Simulation summary

Task: estimate the r2SCAN with HSE06's shift result for amorphous B45C40N15 at 2.790 g/cm³ (remark: a learned potential made the glass; this method failed a lab check: refractive index).
Answer: index of refraction at 633 nm 2.930

Q: What does r2SCAN with HSE06's shift give for amorphous Ga24.7Sn7.1Si5.6O62.5 (remark: a learned potential made the glass)?
A: The index of refraction at 633 nm is 1.864.

Task: estimate the r2SCAN with HSE06's shift result for amorphous Sn13.5In12.8Hf9.2O64.5 (remark: a learned potential made the glass).
Answer: index of refraction at 633 nm 2.068

Task: estimate the r2SCAN with HSE06's shift result for amorphous Si:H (93 at.% Si and 7 at.% H, mass density 2.326 g cm⁻³) (remark: a learned potential made the glass; this method failed a lab check: refractive index).
Answer: index of refraction at 633 nm 4.132

Task: estimate the r2SCAN with HSE06's shift result for amorphous SiN0.316 (mass density 2.463 g cm⁻³) (remark: a learned potential made the glass; this method failed a lab check: refractive index).
Answer: index of refraction at 633 nm 3.666

Task: estimate the r2SCAN with HSE06's shift result for amorphous Sn30Ga27Zn23In20 oxide (remark: a learned potential made the glass).
Answer: index of refraction at 633 nm 2.021

Task: estimate the r2SCAN with HSE06's shift result for amorphous In19.2Zn15.4Sn7.1O58.3 (remark: a learned potential made the glass).
Answer: index of refraction at 633 nm 2.118

Task: estimate the r2SCAN with HSE06's shift result for amorphous In22.2Sn11.7Al3.8O62.3 (remark: a learned potential made the glass).
Answer: index of refraction at 633 nm 2.066